Calculated properties

tetragonal (P42/nmc) HfO2 with Y on 6.25% of the cation sites and V on 6.25% of the cation sites, stress-free, one quasi-random Hf28Y2V2O64 cell by hybrid DFT (HSE06) (remark: not checked against measurements; the tetragonal cell is distorted, and is tetragonal only on average) → computed VBM–CBM gap (counting any defect levels) 4.08 eV
8-formula-unit perovskite BaZrO3 cell containing 1 Zn in place of Zr and 1 vacant O site, space group Cm, lowest-energy configuration sampled, fully relaxed at zero pressure by DD-PBE0 on r²SCAN+rVV10 geometries (remark: not checked against measurements; its symmetry isn't settled) → computed VBM–CBM gap 4.10 eV
non-polar orthorhombic (Pbcn) Hf0.5Zr0.5O2 with Mg on 3.12% of the cation sites and W on 3.12% of the cation sites, stress-free, one quasi-random Hf15Zr15MgWO64 cell by DFT (PBEsol) (remark: not checked against measurements) → computed VBM–CBM gap (counting any defect levels) 3.06 eV
polar Pca2₁ ZrO2 with cation-site fractions of 3.12% Ge and 3.12% Ce, fully relaxed Zr30GeCeO64 supercell, one special quasi-random structure by DFT (LDA) (remark: not checked against measurements) → computed VBM–CBM gap (counting any defect levels) 2.15 eV
16-formula-unit anatase TiO2 cell containing 1 substitutional Zn_Ti and 2 interstitial H_i, most stable of the configurations tested, unstressed, P1 space group by HSE06 on r²SCAN+rVV10 geometries (remark: not checked against measurements) → computed VBM–CBM gap 3.67 eV
polar Pca2₁ HfO2 with cation-site fractions of 6.25% Ca and 12.5% Nb, fully relaxed Hf26Nb4Ca2O64 supercell, one special quasi-random structure by r²SCAN+rVV10 (remark: not checked against measurements) → computed VBM–CBM gap (counting any defect levels) 3.45 eV
Ti-doped monoclinic Hf0.75Zr0.25O2 (P21/c) with 3.12% of cation sites substituted, fully relaxed Hf23Zr8TiO64 supercell, one special quasi-random structure by DFT (r2SCAN) (remark: not checked against measurements) → computed VBM–CBM gap (counting any defect levels) 3.34 eV
polar orthorhombic (Pca21) ZrO2 with Sc on 3.12% of the cation sites and H on 1.56% of the anion sites, stress-free, one quasi-random Zr31ScO63H cell by DFT (PBEsol) (remark: not checked against measurements) → computed VBM–CBM gap (counting any defect levels) 3.84 eV
polar orthorhombic (Pca21) HfO2 with Er on 6.25% of the cation sites and compensating vacancies on 1.56% of the O sites, (111) film at 0% biaxial strain, one quasi-random Hf30Er2O63 cell, uniform polarization reversal through the tetragonal structure by HSE06 on r²SCAN+rVV10 geometries (remark: 4f levels left out) → computed VBM–CBM gap (at the transition state) 5.42 eV
ZnBr2 (CdI2 type) on ZrS2 as a parallel bilayer in the laterally shifted AbC BcA stacking, bottom-up stacking notation, uppercase anions, strained into a commensurate 1×1 cell by DFT (LDA) (remark: not checked against measurements) → computed VBM–CBM gap 0.99 eV
h-BN-like AlN with 8.33% Y substitution on the cation sublattice, layers constrained to be planar, ε_xx = ε_yy = -2% referred to the wurtzite phase's (0001) plane, one SQS realization, Al44Y4N48 by DFT (PBEsol) (remark: the same calculation in HSE06 missed its lab check) → computed VBM–CBM gap (counting any defect levels) 2.69 eV
Mg/Hf co-substituted wurtzite Al0.75Sc0.25N with cation-site fractions of 2.08% Mg and 2.08% Hf, fully relaxed Al34Sc12HfMgN48 supercell, one special quasi-random structure by DFT (PBEsol) (remark: the same calculation in HSE06 missed its lab check) → computed VBM–CBM gap (counting any defect levels) 3.37 eV
wurtzite AlN with Y on 33.3% of the cation sites, (0001) film at -1% biaxial strain, one quasi-random Al32Y16N48 cell, lowest unconstrained path found for polarization reversal in 48 formula units by HSE06 on r²SCAN+rVV10 geometries → computed VBM–CBM gap (at the transition state) 3.61 eV
wurtzite ZnS with 50% Cd on the cation sublattice, zero stress, single Zn24Cd24S48 SQS, homogeneous polarization switching via the nonpolar h-BN-like phase by HSE06 on r²SCAN+rVV10 geometries → computed VBM–CBM gap (at the transition state) 2.42 eV
wurtzite GaN with 16.7% In on the cation sublattice, (0001) film, in-plane biaxial strain 0%, a single quasi-random Ga40In8N48 configuration, best (lowest) unconstrained path found for reversing P in 48 f.u. by HSE06 on r²SCAN+rVV10 geometries → computed VBM–CBM gap (at the transition state) 2.59 eV
HfO2 with the monoclinic P21/c structure and dual cation substitution by Ba (3.12%) and Ta (6.25%), fully relaxed Hf29Ta2BaO64 supercell, one special quasi-random structure by r²SCAN+rVV10 (remark: not checked against measurements) → computed VBM–CBM gap (counting any defect levels) 3.83 eV
layered hexagonal (held flat) GaN with Li on 8.33% of the cation sites and Si on 16.7% of the cation sites, stress-free, one quasi-random Ga36Si8Li4N48 cell by r²SCAN+rVV10 (remark: the same calculation in HSE06 missed its lab check) → computed VBM–CBM gap (counting any defect levels) 1.44 eV
P42/nmc tetragonal ZrO2 containing 3.12% strontium and 3.12% tungsten on the metal sites, fully relaxed Zr30SrWO64 supercell, one special quasi-random structure by DFT (r2SCAN) (remark: not checked against measurements) → computed VBM–CBM gap (counting any defect levels) 3.39 eV
Sr-doped polar orthorhombic (Pca2_1) HfO2 with Sr on 3.12% of cation sites, compensating vacancies on 1.56% and uncompensated vacancies on 1.56% of the O sites, fully relaxed Hf31SrO62 supercell, one special quasi-random structure by HSE06 on r²SCAN+rVV10 geometries (remark: not checked against measurements) → computed VBM–CBM gap (counting any defect levels) 2.62 eV
barium-doped Hf0.75Zr0.25O2, antipolar orthorhombic phase (Pbca), 6.25% of cation sites doped, 3.12% of oxygen sites vacant as compensation, fully relaxed Hf23Zr7Ba2O62 supercell, one special quasi-random structure by HSE06 on r²SCAN+rVV10 geometries (remark: not checked against measurements) → computed VBM–CBM gap (counting any defect levels) 5.62 eV
polar orthorhombic (Pca21) HfO2 with Gd on 12.5% of the cation sites, Si on 6.25% of the cation sites and compensating vacancies on 3.12% of the O sites, stress-free, one quasi-random Hf26Gd4Si2O62 cell, lowest unconstrained path found for polarization reversal in 32 formula units by HSE06 on r²SCAN+rVV10 geometries (remark: the polar phase is strongly distorted; 4f levels left out) → computed VBM–CBM gap (at the transition state) 5.55 eV
Ti-doped antipolar orthorhombic Pbca ZrO2 with 12.5% of the cation sites occupied by Ti, lattice-matched to the polar phase's (001) plane under 0% biaxial strain, own minimum-energy orientation, cation disorder from a single Zr28Ti4O64 SQS by HSE06 on r²SCAN+rVV10 geometries (remark: not checked against measurements) → computed VBM–CBM gap (counting any defect levels) 4.58 eV
silicon-doped Hf0.25Zr0.75O2 in the polar Pca2_1 phase, Si on 6.25% of cation sites, fully relaxed Zr23Hf7Si2O64 supercell, one special quasi-random structure by DFT (PBEsol) (remark: not checked against measurements; a more distorted form of the stress-free polar phase is lower) → computed VBM–CBM gap (counting any defect levels) 3.89 eV
polar orthorhombic (Pca21) Hf0.75Zr0.25O2 with Ga on 12.5% of the cation sites and compensating vacancies on 3.12% of the O sites, stress-free, one quasi-random Hf21Zr7Ga4O62 cell by DFT (r2SCAN) (remark: not checked against measurements) → computed VBM–CBM gap (counting any defect levels) 4.44 eV
ZnO (wurtzite), Sn content 4.17% of cation sites, compensating cation vacancies 4.17% of cation sites, fully relaxed Zn44Sn2O48 supercell, one special quasi-random structure by HSE06 on r²SCAN+rVV10 geometries (remark: this method missed its lab check) → computed VBM–CBM gap (counting any defect levels) 2.21 eV
P21/c ZrO2 with 12.5% of the cations replaced by Al, charge-balanced by O vacancies at 3.12% site concentration, lattice-matched to the polar phase's (001) plane under +2% biaxial strain, own minimum-energy orientation, cation disorder from a single Zr28Al4O62 SQS by DFT (r2SCAN) (remark: not checked against measurements) → computed VBM–CBM gap (counting any defect levels) 4.17 eV
P42/nmc HfO2 containing 3.12 cation% Sr, compensating O vacancies on 1.56% and further uncompensated O vacancies on 3.12% of the O sites, fully relaxed Hf31SrO61 supercell, one special quasi-random structure by r²SCAN+rVV10 (remark: not checked against measurements; the tetragonal cell is distorted, and is tetragonal only on average) → computed VBM–CBM gap (counting any defect levels) 1.23 eV
centrosymmetric orthorhombic (Pbcn) HfO2 with Al dopants on 12.5% and W dopants on 6.25% of the metal sites, fully relaxed Hf26Al4W2O64 supercell, one special quasi-random structure by HSE06 on r²SCAN+rVV10 geometries (remark: not checked against measurements) → computed VBM–CBM gap (counting any defect levels) 3.96 eV
anatase TiO2 with 1 Er for Ti and 1 interstitial H in 16 formula units, lowest arrangement found, stress-free, space group Pm by HSE06 on r²SCAN+rVV10 geometries (remark: not checked against measurements; 4f levels left out) → computed VBM–CBM gap 3.73 eV
tetragonal (P42/nmc) Hf0.5Zr0.5O2 with Tb on 6.25% of the cation sites and compensating vacancies on 1.56% of the O sites, stress-free, one quasi-random Hf15Zr15Tb2O63 cell by HSE06 on r²SCAN+rVV10 geometries (remark: not checked against measurements; 4f levels left out) → computed VBM–CBM gap (counting any defect levels) 5.80 eV
Hf0.5Zr0.5O2 with the monoclinic P21/c structure and dual cation substitution by Ba (3.12%) and Ta (6.25%), fully relaxed Zr15Hf14Ta2BaO64 supercell, one special quasi-random structure by HSE06 on r²SCAN+rVV10 geometries (remark: not checked against measurements) → computed VBM–CBM gap (counting any defect levels) 4.92 eV
bilayer of GaSe-type GaInTe2 (Te-Ga-In-Te from the bottom) on GaSe-type GaInTe2 (Te-In-Ga-Te from the bottom) in AbbA BccB stacking, sites labeled bottom to top, uppercase for anions and lowercase for cations by DFT (LDA) (remark: not checked against measurements) → computed VBM–CBM gap 0.75 eV